Simulation summary

According to r2SCAN meta-GGA, Hg3Li [#194] has an electrical resistivity due to phonon scattering at room temperature in the direction of highest conductivity, calculated with r²SCAN of 24.29 μΩ·cm, a r2SCAN electrical resistivity anisotropy ratio (max/min) of 1.36, a Ziman resistivity ρe-ph at T = 77 K (r²SCAN) of 7.07 μΩ·cm, a temperature coefficient of the phonon-limited resistivity at room temperature in r2SCAN of 0.34 % per K, an electron mean free time in the Drude model at room temperature of 3.8 fs and an unscreened plasma frequency ωp from the r²SCAN functional of 6.58 eV.

At the r2SCAN meta-GGA level, CdI2-type NiTe2 shows an electrical resistivity due to phonon scattering at room temperature in the direction of highest conductivity, calculated with r²SCAN of 25.38 μΩ·cm, a r2SCAN electrical resistivity anisotropy ratio (max/min) of 1.08, a Ziman resistivity ρe-ph at T = 77 K (r²SCAN) of 5.21 μΩ·cm, a temperature coefficient of the phonon-limited resistivity at room temperature in r2SCAN of 0.347 % per K, a Drude relaxation time at room temperature (r2SCAN) of 8.5 fs and an unscreened plasma frequency ωp from the r²SCAN functional of 4.69 eV.

According to r2SCAN meta-GGA, Li2PdAg2 [R-3m] has an electrical resistivity due to phonon scattering at room temperature in the direction of highest conductivity, calculated with r²SCAN of 2.58 μΩ·cm, a r2SCAN electrical resistivity anisotropy ratio (max/min) of 5.95, a Ziman resistivity ρe-ph at T = 77 K (r²SCAN) of 0.61 μΩ·cm, a temperature coefficient of the phonon-limited resistivity at room temperature in r2SCAN of 0.368 % per K, a Drude relaxation time at room temperature (r2SCAN) of 27.6 fs and an unscreened plasma frequency ωp from the r²SCAN functional of 7.05 eV.

According to r2SCAN meta-GGA, SnAlTh4 [#97] has an electrical resistivity due to phonon scattering at room temperature in the direction of highest conductivity, calculated with r²SCAN of 27.09 μΩ·cm.

At the r2SCAN meta-GGA level, SnGa3Ba [#107] shows an electrical resistivity due to phonon scattering at room temperature in the direction of highest conductivity, calculated with r²SCAN of 14.41 μΩ·cm, a r2SCAN electrical resistivity anisotropy ratio (max/min) of 8.07, a Ziman resistivity ρe-ph at T = 77 K (r²SCAN) of 4.13 μΩ·cm, a temperature coefficient of the phonon-limited resistivity at room temperature in r2SCAN of 0.35 % per K, an electron mean free time in the Drude model at room temperature of 10.4 fs and an unscreened plasma frequency ωp from the r²SCAN functional of 4.80 eV.

According to r2SCAN meta-GGA, TiWTc2 [Fm-3m] has an electrical resistivity due to phonon scattering at room temperature in the direction of highest conductivity, calculated with r²SCAN of 7.73 μΩ·cm, a r2SCAN electrical resistivity anisotropy ratio (max/min) of 1, a Ziman resistivity ρe-ph at T = 77 K (r²SCAN) of 0.82 μΩ·cm, a temperature coefficient of the phonon-limited resistivity at room temperature in r2SCAN of 0.39 % per K, an electron mean free time in the Drude model at room temperature of 34.2 fs and an unscreened plasma frequency ωp from the r²SCAN functional of 4.30 eV.

According to r2SCAN meta-GGA, IrSr2H6 [#225] has an electrical resistivity due to phonon scattering at room temperature in the direction of highest conductivity, calculated with r²SCAN of 21.42 μΩ·cm.

According to r2SCAN meta-GGA, InIr2Sc [#225] has an electrical resistivity due to phonon scattering at room temperature in the direction of highest conductivity, calculated with r²SCAN of 7.54 μΩ·cm, a r2SCAN electrical resistivity anisotropy ratio (max/min) of 1, a Ziman resistivity ρe-ph at T = 77 K (r²SCAN) of 1.35 μΩ·cm, a temperature coefficient of the phonon-limited resistivity at room temperature in r2SCAN of 0.36 % per K, an electron mean free time in the Drude model at room temperature of 88.6 fs and an unscreened plasma frequency ωp from the r²SCAN functional of 2.71 eV.

According to r2SCAN meta-GGA, MgNi2Si2 [I4/mmm] has an electrical resistivity due to phonon scattering at room temperature in the direction of highest conductivity, calculated with r²SCAN of 14.36 μΩ·cm, a r2SCAN electrical resistivity anisotropy ratio (max/min) of 1.08, an electron-phonon resistivity at 77 K in the Ziman approximation of 2.24 μΩ·cm, a temperature coefficient of the phonon-limited resistivity at room temperature in r2SCAN of 0.379 % per K, a Drude relaxation time at room temperature (r2SCAN) of 10.7 fs and an unscreened plasma frequency ωp from the r²SCAN functional of 5.50 eV.

According to r2SCAN meta-GGA, Nb12Ge3Sb [Fm-3] has an electrical resistivity due to phonon scattering at room temperature in the direction of highest conductivity, calculated with r²SCAN of 187.04 μΩ·cm, a r2SCAN electrical resistivity anisotropy ratio (max/min) of 1, a Ziman resistivity ρe-ph at T = 77 K (r²SCAN) of 28.87 μΩ·cm, a temperature coefficient of the phonon-limited resistivity at room temperature in r2SCAN of 0.361 % per K, a Drude relaxation time at room temperature (r2SCAN) of 2.7 fs and an unscreened plasma frequency ωp from the r²SCAN functional of 3.09 eV.

At the r2SCAN meta-GGA level, Mg2Ni3Si [R-3m] shows an electrical resistivity due to phonon scattering at room temperature in the direction of highest conductivity, calculated with r²SCAN of 6.93 μΩ·cm, a r2SCAN electrical resistivity anisotropy ratio (max/min) of 3.49, a Ziman resistivity ρe-ph at T = 77 K (r²SCAN) of 1.40 μΩ·cm, a temperature coefficient of the phonon-limited resistivity at room temperature in r2SCAN of 0.39 % per K, a Drude relaxation time at room temperature (r2SCAN) of 25.8 fs and an unscreened plasma frequency ωp from the r²SCAN functional of 3.79 eV.

According to r2SCAN meta-GGA, cubic Laves phase Pd2Ca has an electrical resistivity due to phonon scattering at room temperature in the direction of highest conductivity, calculated with r²SCAN of 21.31 μΩ·cm, a r2SCAN electrical resistivity anisotropy ratio (max/min) of 1, a Ziman resistivity ρe-ph at T = 77 K (r²SCAN) of 4.36 μΩ·cm, a temperature coefficient of the phonon-limited resistivity at room temperature in r2SCAN of 0.346 % per K, a Drude relaxation time at room temperature (r2SCAN) of 15.7 fs and an unscreened plasma frequency ωp from the r²SCAN functional of 3.83 eV.

According to r2SCAN meta-GGA, PtLi2H [#166] has an electrical resistivity due to phonon scattering at room temperature in the direction of highest conductivity, calculated with r²SCAN of 4.85 μΩ·cm, a r2SCAN electrical resistivity anisotropy ratio (max/min) of 12.24, a Ziman resistivity ρe-ph at T = 77 K (r²SCAN) of 1.15 μΩ·cm, a temperature coefficient of the phonon-limited resistivity at room temperature in r2SCAN of 0.371 % per K, a Drude relaxation time at room temperature (r2SCAN) of 22.8 fs and an unscreened plasma frequency ωp from the r²SCAN functional of 5.54 eV.

At the r2SCAN meta-GGA level, CdAu3 [#221] shows an electrical resistivity due to phonon scattering at room temperature in the direction of highest conductivity, calculated with r²SCAN of 6.33 μΩ·cm, a r2SCAN electrical resistivity anisotropy ratio (max/min) of 1, a Ziman resistivity ρe-ph at T = 77 K (r²SCAN) of 1.46 μΩ·cm, a temperature coefficient of the phonon-limited resistivity at room temperature in r2SCAN of 0.34 % per K, a Drude relaxation time at room temperature (r2SCAN) of 10.1 fs and an unscreened plasma frequency ωp from the r²SCAN functional of 8.74 eV.

According to r2SCAN meta-GGA, half-Heusler ZnNiSb has an electrical resistivity due to phonon scattering at room temperature in the direction of highest conductivity, calculated with r²SCAN of 7.72 μΩ·cm, a r2SCAN electrical resistivity anisotropy ratio (max/min) of 1, a Ziman resistivity ρe-ph at T = 77 K (r²SCAN) of 1.28 μΩ·cm, a temperature coefficient of the phonon-limited resistivity at room temperature in r2SCAN of 0.358 % per K, a Drude relaxation time at room temperature (r2SCAN) of 13.8 fs and an unscreened plasma frequency ωp from the r²SCAN functional of 6.78 eV.

At the r2SCAN meta-GGA level, β1-ZnNi shows an electrical resistivity due to phonon scattering at room temperature in the direction of highest conductivity, calculated with r²SCAN of 2.55 μΩ·cm, a r2SCAN electrical resistivity anisotropy ratio (max/min) of 1.95, a Ziman resistivity ρe-ph at T = 77 K (r²SCAN) of 0.59 μΩ·cm, a temperature coefficient of the phonon-limited resistivity at room temperature in r2SCAN of 0.36 % per K, an electron mean free time in the Drude model at room temperature of 31.0 fs and an unscreened plasma frequency ωp from the r²SCAN functional of 6.47 eV.

At the r2SCAN meta-GGA level, AgPdMg [#99] shows an electrical resistivity due to phonon scattering at room temperature in the direction of highest conductivity, calculated with r²SCAN of 3.43 μΩ·cm, a r2SCAN electrical resistivity anisotropy ratio (max/min) of 1.34, a Ziman resistivity ρe-ph at T = 77 K (r²SCAN) of 0.76 μΩ·cm, a temperature coefficient of the phonon-limited resistivity at room temperature in r2SCAN of 0.36 % per K, an electron mean free time in the Drude model at room temperature of 26.3 fs and an unscreened plasma frequency ωp from the r²SCAN functional of 6.72 eV.

At the r2SCAN meta-GGA level, SrRhHgH [P-6m2] shows an electrical resistivity due to phonon scattering at room temperature in the direction of highest conductivity, calculated with r²SCAN of 9.47 μΩ·cm, a r2SCAN electrical resistivity anisotropy ratio (max/min) of 1.16, a Ziman resistivity ρe-ph at T = 77 K (r²SCAN) of 1.68 μΩ·cm, a temperature coefficient of the phonon-limited resistivity at room temperature in r2SCAN of 0.44 % per K, a Drude relaxation time at room temperature (r2SCAN) of 23.8 fs and an unscreened plasma frequency ωp from the r²SCAN functional of 4.55 eV.

At the r2SCAN meta-GGA level, Ti2ReIr [Fm-3m] shows an electrical resistivity due to phonon scattering at room temperature in the direction of highest conductivity, calculated with r²SCAN of 7.10 μΩ·cm, a r2SCAN electrical resistivity anisotropy ratio (max/min) of 1, a Ziman resistivity ρe-ph at T = 77 K (r²SCAN) of 0.71 μΩ·cm, a temperature coefficient of the phonon-limited resistivity at room temperature in r2SCAN of 0.40 % per K, a Drude relaxation time at room temperature (r2SCAN) of 58.5 fs and an unscreened plasma frequency ωp from the r²SCAN functional of 3.43 eV.

At the r2SCAN meta-GGA level, Th2PbON [#119] shows an electrical resistivity due to phonon scattering at room temperature in the direction of highest conductivity, calculated with r²SCAN of 28.68 μΩ·cm, a r2SCAN electrical resistivity anisotropy ratio (max/min) of 93.30, a Ziman resistivity ρe-ph at T = 77 K (r²SCAN) of 10.25 μΩ·cm, a temperature coefficient of the phonon-limited resistivity at room temperature in r2SCAN of 0.34 % per K, a Drude relaxation time at room temperature (r2SCAN) of 7.1 fs and an unscreened plasma frequency ωp from the r²SCAN functional of 4.01 eV.

According to r2SCAN meta-GGA, CaTaB4 [P6/mmm] has an electrical resistivity due to phonon scattering at room temperature in the direction of highest conductivity, calculated with r²SCAN of 15.10 μΩ·cm, a r2SCAN electrical resistivity anisotropy ratio (max/min) of 2.24, a Ziman resistivity ρe-ph at T = 77 K (r²SCAN) of 1.16 μΩ·cm, a temperature coefficient of the phonon-limited resistivity at room temperature in r2SCAN of 0.504 % per K, a Drude relaxation time at room temperature (r2SCAN) of 12.6 fs and an unscreened plasma frequency ωp from the r²SCAN functional of 4.58 eV.

At the r2SCAN meta-GGA level, Co2P [#225] shows an electrical resistivity due to phonon scattering at room temperature in the direction of highest conductivity, calculated with r²SCAN of 4.59 μΩ·cm, a r2SCAN electrical resistivity anisotropy ratio (max/min) of 1, a Ziman resistivity ρe-ph at T = 77 K (r²SCAN) of 0.41 μΩ·cm, a temperature coefficient of the phonon-limited resistivity at room temperature in r2SCAN of 0.41 % per K, an electron mean free time in the Drude model at room temperature of 30.0 fs and an unscreened plasma frequency ωp from the r²SCAN functional of 5.96 eV.

According to r2SCAN meta-GGA, Cu5Yb [#191] has an electrical resistivity due to phonon scattering at room temperature in the direction of highest conductivity, calculated with r²SCAN of 4.76 μΩ·cm, a r2SCAN electrical resistivity anisotropy ratio (max/min) of 2.04, a Ziman resistivity ρe-ph at T = 77 K (r²SCAN) of 1.28 μΩ·cm and a temperature coefficient of the phonon-limited resistivity at room temperature in r2SCAN of 0.355 % per K.

According to r2SCAN meta-GGA, ThAl2 [P6/mmm] has an electrical resistivity due to phonon scattering at room temperature in the direction of highest conductivity, calculated with r²SCAN of 16.73 μΩ·cm, a r2SCAN electrical resistivity anisotropy ratio (max/min) of 1.49, a Ziman resistivity ρe-ph at T = 77 K (r²SCAN) of 2.78 μΩ·cm, a temperature coefficient of the phonon-limited resistivity at room temperature in r2SCAN of 0.38 % per K, an electron mean free time in the Drude model at room temperature of 57.5 fs and an unscreened plasma frequency ωp from the r²SCAN functional of 2.13 eV.